Simulation summary

Ga2AsP (1.5 µm, 1e15 cm⁻³ doping) was studied in golden-rule ionisation rates on PBE orbitals with energies matched to HSE06, where its Eth for electron-initiated impact ionization equals 3.38 eV.